DFT results

Q: What does transition-state theory with Eckart tunneling on ωB97M-V//ωB97X-D3(BJ) give for the ligand-exchange pathway from PtCl2(CO)2 + Ga(CH3)3 to Pt(CH3)Cl(CO)2 + Ga(CH3)2Cl in the gas phase (remark: not checked against measurements)?
A: The high-pressure-limit log₁₀(reaction efficiency per collision) at 100 °C is -10.7, the high-pressure-limit log₁₀(reaction efficiency per collision) at 200 °C is -9.7, the high-pressure-limit log₁₀(reaction efficiency per collision) at 300 °C is -9.0 and the high-pressure-limit log₁₀(reaction efficiency per collision) at 400 °C is -8.5.

Task: estimate the transition-state theory with Eckart tunneling on ωB97M-V//ωB97X-D3(BJ) result for the gas-phase reaction Ru(EtCp)(dmpd) + Si(NH2)4 → Ru(dmpd)(NH2) + Si(NH2)3(cyclo[C(CH2CH3)CHCHCHCH]) (second reactant: a molecular model of an amino group; surface modeled: silicon nitride; dmpd: 2,4-dimethylpentadienyl) (remark: not checked against measurements; another of the model's groups binds in the highest saddle, which may lie too low; a lower saddle may exist).
Answer: high-pressure-limit log₁₀(reaction efficiency per collision) at 100 °C -41.0, high-pressure-limit log₁₀(reaction efficiency per collision) at 200 °C -32.4, high-pressure-limit log₁₀(reaction efficiency per collision) at 300 °C -28.0 and high-pressure-limit log₁₀(reaction efficiency per collision) at 400 °C -24.9

Q: What does transition-state theory with Eckart tunneling on ωB97M-V//ωB97X-D3(BJ) give for the gas-phase abstraction SiF4 + GeH3 → SiF3 + GeH3F?
A: The high-pressure-limit log₁₀(reaction efficiency per collision) at 100 °C is -26.7, the high-pressure-limit log₁₀(reaction efficiency per collision) at 200 °C is -21.8, the high-pressure-limit log₁₀(reaction efficiency per collision) at 300 °C is -18.5 and the high-pressure-limit log₁₀(reaction efficiency per collision) at 400 °C is -16.2.

Task: estimate the transition-state theory with Eckart tunneling on ωB97M-V//ωB97X-D3(BJ) result for the gas-phase abstraction Ir(acac)(cod) + CH3 → Ir(cyclo[CH2CH2CHCHCH2CHCHCH])(acac) + CH4 (acac: acetylacetonate, cod: 1,5-cyclooctadiene) (remark: not checked against measurements).
Answer: high-pressure-limit log₁₀(reaction efficiency per collision) at 100 °C -8.3, high-pressure-limit log₁₀(reaction efficiency per collision) at 200 °C -7.6, high-pressure-limit log₁₀(reaction efficiency per collision) at 300 °C -7.0 and high-pressure-limit log₁₀(reaction efficiency per collision) at 400 °C -6.5

Task: estimate the transition-state theory with Eckart tunneling on ωB97M-V//ωB97X-D3(BJ) result for the gas-phase proton-transfer reaction W(CH3)6 + HCOOH → W(HCOO)(CH3)5 + CH4 (remark: this method missed its lab check on rates).
Answer: high-pressure-limit log₁₀(reaction efficiency per collision) at 100 °C -8.8, high-pressure-limit log₁₀(reaction efficiency per collision) at 200 °C -8.5, high-pressure-limit log₁₀(reaction efficiency per collision) at 300 °C -8.2 and high-pressure-limit log₁₀(reaction efficiency per collision) at 400 °C -8.0

Q: What does transition-state theory with Eckart tunneling on ωB97M-V//ωB97X-D3(BJ) give for the ligand-exchange pathway from RuCl4 + AlI3 to RuCl3I + AlClI2 in the gas phase (remark: not checked against measurements; in ωB97M-V at 300 °C it's limited by collisions, so only an upper bound; a ground state's spin is unsure; overstated, as the saddle lies below the reactants)?
A: The high-pressure-limit log₁₀(reaction efficiency per collision) at 100 °C is 0.0, the high-pressure-limit log₁₀(reaction efficiency per collision) at 200 °C is 0.0, the high-pressure-limit log₁₀(reaction efficiency per collision) at 300 °C is 0.0 and the high-pressure-limit log₁₀(reaction efficiency per collision) at 400 °C is -0.1.

Task: estimate the transition-state theory with Eckart tunneling on ωB97M-V//ωB97X-D3(BJ) result for the gas-phase silylation Al(CH3)2Cl + Si2Cl6 → Al(SiCl3)(CH3)Cl + SiCl3CH3 (remark: not checked against measurements).
Answer: high-pressure-limit log₁₀(reaction efficiency per collision) at 100 °C -21.8, high-pressure-limit log₁₀(reaction efficiency per collision) at 200 °C -18.6, high-pressure-limit log₁₀(reaction efficiency per collision) at 300 °C -16.5 and high-pressure-limit log₁₀(reaction efficiency per collision) at 400 °C -15.0

Q: What does transition-state theory with Eckart tunneling on ωB97M-V//ωB97X-D3(BJ) give for the gas-phase protolysis Pt(acac)2 + (CH3)2NNH2 → Pt(CH3N(CH3)NH)(acac) + Hacac (Hacac: acetylacetone (enol), acac: acetylacetonate) (remark: this method missed its lab check on rates; part of the path wasn't followed, so the barrier may be higher)?
A: The high-pressure-limit log₁₀(reaction efficiency per collision) at 100 °C is -18.5, the high-pressure-limit log₁₀(reaction efficiency per collision) at 200 °C is -15.8, the high-pressure-limit log₁₀(reaction efficiency per collision) at 300 °C is -14.1 and the high-pressure-limit log₁₀(reaction efficiency per collision) at 400 °C is -12.9.